Simulation summary

tetragonal GeSnO₂Cl₂ (space group P4mm, tetragonal) was studied in LDA, where its mean atomic volume equals 15.8 A^3/atom.
rhombohedral CoPdGeSi₃ (space group R3m, rhombohedral) was studied in MACE-MPA-0 (machine-learned potential), where its G_VRH equals 40.17 GPa, its Hill-averaged Young's modulus equals 110.0 GPa, its stiffness matrix element C11 equals 186.2 GPa, its stiffness matrix element C12 equals 111.6 GPa, its stiffness matrix element C13 equals 118.0 GPa and its stiffness matrix element C33 equals 200.8 GPa.
tetragonal CSe₂ (space group P4₂/mnm, tetragonal) was studied in HSE06 (remark: doubtful), where its average electron effective mass equals 1.06 m_e.
Within BLYP, TaCoNiGa (space group F-43m) is found to have a density of states within about 0.2 eV of the Fermi energy of 1.037 states/eV per atom and a mean carrier speed at the Fermi energy of 2.114 10⁵ m/s.
Within r²SCAN, cubic ZnIn₂ (space group Fm-3m, cubic) is found to have a polycrystalline Poisson's ratio ν (Hill average) of 0.362, a vL (polycrystal) of 3.166 km s⁻¹, a polycrystalline transverse sound velocity of 1.471 km s⁻¹ and an elastic Debye temperature θD of 172.7 K.
orthorhombic Ge₃SeTe₂ (space group Pmmn, orthorhombic) was studied in r²SCAN, where its mean atomic volume equals 25.8 A^3/atom.
cubic CrPt₆Cu (space group Fm-3m, cubic) (at 6 GPa) was studied in PBEsol, where its mean atomic volume equals 13.9 A^3/atom.
tetragonal PtAu₄Mg₄ (space group I4/mmm, tetragonal) (on the lattice of PtAu4Ag4) was studied in LDA (VWN), where its density of states within about 0.2 eV of the Fermi energy equals 0.378 states/eV per atom.
hexagonal NaLiB₂C₂ (space group P-6m2, hexagonal) (+3% uniaxial strain along [0001]) was studied in HSE06@PBE, where its theoretical energy band gap equals 1.56 eV.
Within MS0, tetragonal MgPt₂Al (space group P4/mmm, tetragonal) (+1% uniaxial strain along [001]) is found to have a density of states within about 0.2 eV of the Fermi energy of 0.232 states/eV per atom, a mean carrier speed at the Fermi energy of 8.963 10⁵ m/s, an elastic strain energy of 0.768 meV per atom and a uniaxial stress (tension positive) of 1.522 GPa.
tetragonal MnZn₄Cd₂ (space group I4/mmm, tetragonal) was studied in r²SCAN (remark: not the ground state), where its mean atomic volume equals 17.5 A^3/atom.
IrO3 (space group R-3c) (+1% biaxial strain in the (11-20) plane) was studied in MACE-MPA-0 (machine-learned potential), where its elastic strain energy equals 1.598 meV per atom and its mean in-plane stress (negative in compression) equals 2.212 GPa.